Crystal & System & Functional & Remark & Bond dissociation energy (BDE) at 0 K [eV] \\
\hline
the gas-phase dissociation CF3OCF=CF2 → CF3OCCF2 + F & parent molecule: perfluoro(methyl vinyl ether) & ωB97M-V//ωB97X-D3(BJ) & not checked against measurements & 5.31 \\
gas-phase MgBr(NH₂) fragmenting into Mg(NH₂) and atomic bromine & - & CCSD(T)//ωB97X-D3(BJ) & not checked against measurements & 4.23 \\
gas-phase dissociation BMe2(NH2) → BMe2 + NH2 & - & r2SCAN-D4//ωB97X-D3(BJ) & not checked against measurements & 5.49 \\
the gas-phase dissociation CF3CHF → CF3CH + F & parent molecule: 1,2,2,2-tetrafluoroethyl radical & B2GP-PLYP-D3(BJ)//ωB97X-D3(BJ) & not checked against measurements & 5.12 \\
the gas-phase dissociation SiCl3(NH3) → SiCl2(NH3) + Cl & - & ωB97M-V//ωB97X-D3(BJ) & not checked against measurements & 2.19 \\
gas-phase SbHF fragmenting into SbF and atomic hydrogen & - & B2GP-PLYP-D3(BJ)//ωB97X-D3(BJ) & not checked against measurements & 2.47 \\
gas-phase CClBrI fragmenting into CClI and atomic bromine & - & r2SCAN-D4//ωB97X-D3(BJ) & not checked against measurements & 2.52 \\
gas-phase TaF₂Cl₃ fragmenting into TaFCl₃ and atomic fluorine & - & ωB97M-V//ωB97X-D3(BJ) & not checked against measurements & 5.51 \\